First-principles data

[r²SCAN on HSE06 geometries] monoclinic HfO2 [No. 14], point defect Pd_Hf, charge -3, spin 1/2, about C1 symmetry, nucleus: O with 2 Hf at 1.94 to 2.05 Å and 1 Pd at 2.09 Å, 2.09 Å from the atom with the most spin (remark: in a test radical the isotropic part was over 25% off the all-electron value): ¹⁷O isotropic hyperfine coupling constant = -47.7 MHz, anisotropic ¹⁷O hyperfine coupling constant b (A∥ = a + 2b) = -7.45 MHz
[hybrid DFT (HSE06)] MgO, Ti_Mg–H_i, charge 0, spin 1/2, about Cs symmetry, nucleus: O with 5 Mg at 2.00 to 2.25 Å, 1 H at 2.01 Å and 1 Ti at 2.18 Å, 2.18 Å from the atom with the most spin: ¹⁷O isotropic hyperfine coupling constant = 4.66 MHz, anisotropic ¹⁷O hyperfine coupling constant b (A∥ = a + 2b) = -4.77 MHz, Voronoi atomic spin population ρ = 0.023 electrons, l = 0 projected spin population in the atom's PAW sphere = -0.001 electrons, p-orbital spin population in the atom's PAW sphere = 0.007 electrons
[hybrid DFT (HSE06)] InGaZnO4 [P2/m], W on In's site next to Zn on Ga's site, Ga and Zn ordered in rows, charge 0, spin 1, on the In site with 6 O at a mean 2.19 Å, about Cs symmetry, nucleus: O with 1 W at 2.03 Å, 1 Zn at 2.05 Å and 2 In at 2.19 to 2.24 Å, 2.03 Å from the atom with the most spin, mean of 2 alike (remark: sensitive to the k-mesh): ¹⁷O isotropic hyperfine coupling constant = -1.01 MHz, anisotropic ¹⁷O hyperfine coupling constant b (A∥ = a + 2b) = -2.65 MHz, ¹⁷O C_Q = 0.72 MHz, η_EFG = 0.66, Voronoi atomic spin population ρ = 0.048 electrons, p-orbital spin population in the atom's PAW sphere = 0.003 electrons
[PBEsol on HSE06 geometries] α-Al2O3, C_Al–La_Al, charge 0, spin 1/2, about C1 symmetry, nucleus: O with 3 Al at 1.79 to 1.84 Å, 2.45 Å from the atom with the most spin: ¹⁷O isotropic hyperfine coupling constant = -18.5 MHz, anisotropic ¹⁷O hyperfine coupling constant b (A∥ = a + 2b) = -6.18 MHz, ¹⁷O C_Q = 3.44 MHz, Voronoi atomic spin population ρ = 0.040 electrons
[hybrid DFT (HSE06)] bixbyite Y2O3, point defect Cl_O, charge 0, spin 1/2, about C1 symmetry, nucleus: O with 4 Y at 2.22 to 2.30 Å, 4.24 Å from the atom with the most spin: ¹⁷O isotropic hyperfine coupling constant = -10.9 MHz, anisotropic ¹⁷O hyperfine coupling constant b (A∥ = a + 2b) = -2.13 MHz, ¹⁷O C_Q = -0.65 MHz, η_EFG = 0.33, Voronoi atomic spin population ρ = 0.042 electrons, l = 0 projected spin population in the atom's PAW sphere = 0.001 electrons
[r²SCAN on HSE06 geometries] rutile SnO2 [P42/mnm], F on O's site next to N on O's site, charge +1, spin 1/2, about C2v symmetry, nucleus: O with 3 Sn at 2.07 Å, 2.94 Å from the atom with the most spin, mean of 4 alike (remark: in a test radical the isotropic part was over 25% off the all-electron value): ¹⁷O isotropic hyperfine coupling constant = -0.36 MHz, anisotropic ¹⁷O hyperfine coupling constant b (A∥ = a + 2b) = -1.92 MHz
[DD-PBE0 on HSE06 geometries] A-La2O3, point defect Sc_La, charge +1, spin 1/2, about Cs symmetry, nucleus: O with 1 Sc at 2.01 Å and 3 La at 2.45 to 2.62 Å, 3.01 Å from the atom with the most spin, mean of 2 alike: ¹⁷O isotropic hyperfine coupling constant = -5.51 MHz, anisotropic ¹⁷O hyperfine coupling constant b (A∥ = a + 2b) = -7.95 MHz, ¹⁷O C_Q = -1.23 MHz, Voronoi atomic spin population ρ = 0.045 electrons
[r²SCAN on HSE06 geometries] HfZrO4 [Pc], La on Zr's site next to Y on Hf's site, polar orthorhombic phase, Hf and Zr in alternate (001) planes, charge -1, spin 1/2, about C1 symmetry, nucleus: O with 1 O at 2.08 Å, 2 Hf at 2.19 to 2.34 Å and 2 Zr at 2.21 to 2.27 Å, 2.08 Å from the atom with the most spin (remark: this charge is never the stable one; in a test radical the isotropic part was over 25% off the all-electron value): ¹⁷O isotropic hyperfine coupling constant = -84.3 MHz, anisotropic ¹⁷O hyperfine coupling constant b (A∥ = a + 2b) = -61.5 MHz
[r²SCAN on HSE06 geometries] monoclinic ZrO2 [No. 14], Al_Zr–V_O, charge +2, spin 1/2, on the O site with 3 Zr at a mean 2.09 Å, about C1 symmetry, nucleus: O with 3 Zr at 2.02 to 2.23 Å, 2.58 Å from the atom with the most spin (remark: in a test radical the isotropic part was over 25% off the all-electron value): ¹⁷O isotropic hyperfine coupling constant = -17.6 MHz, anisotropic ¹⁷O hyperfine coupling constant b (A∥ = a + 2b) = -10.9 MHz
[PBEsol on HSE06 geometries] α-quartz SiO2 [No. 154], Hf_Si–N_O, charge +1, spin 1, about C1 symmetry, nucleus: O with 1 Si at 1.61 Å and 1 Hf at 1.91 Å, 2.78 Å from the atom with the most spin: ¹⁷O isotropic hyperfine coupling constant = -4.93 MHz, anisotropic ¹⁷O hyperfine coupling constant b (A∥ = a + 2b) = -2.55 MHz, ¹⁷O C_Q = -2.38 MHz, Voronoi atomic spin population ρ = 0.033 electrons
[r²SCAN on HSE06 geometries] rutile GeO2 [No. 136], As_Ge–V_O, charge 0, spin 1/2, about Cs symmetry, nucleus: O with 2 Ge at 1.82 to 1.86 Å and 1 As at 1.99 Å, 4.59 Å from the atom with the most spin (remark: this charge is never the stable one; in a test radical the isotropic part was over 25% off the all-electron value): ¹⁷O isotropic hyperfine coupling constant = -39.2 MHz, anisotropic ¹⁷O hyperfine coupling constant b (A∥ = a + 2b) = -7.26 MHz
[hybrid DFT (HSE06)] ZrSiO4 [No. 141], point defect N_O, charge +2, spin 1/2, about C1 symmetry, nucleus: O with 1 Si at 1.60 Å and 2 Zr at 2.16 to 2.32 Å, 2.8 Å from the atom with the most spin (remark: a lower, rearranged state exists): ¹⁷O isotropic hyperfine coupling constant = -3.72 MHz, anisotropic ¹⁷O hyperfine coupling constant b (A∥ = a + 2b) = -4.60 MHz, ¹⁷O C_Q = -2.75 MHz, η_EFG = 0.79, Voronoi atomic spin population ρ = 0.024 electrons, l = 0 projected spin population in the atom's PAW sphere = 0.001 electrons
[hybrid DFT (HSE06)] beta-Ga2O3, Ca_Ga–Li_i, charge +1, spin 1/2, on the Ga site with 6 O at a mean 2.00 Å, about C1 symmetry, nucleus: O with 3 Ga at 1.84 to 1.97 Å, 2.78 Å from the atom with the most spin: ¹⁷O isotropic hyperfine coupling constant = -14.2 MHz, anisotropic ¹⁷O hyperfine coupling constant b (A∥ = a + 2b) = -11.7 MHz, ¹⁷O C_Q = 4.20 MHz, η_EFG = 0.48, Voronoi atomic spin population ρ = 0.065 electrons, l = 0 projected spin population in the atom's PAW sphere = 0.002 electrons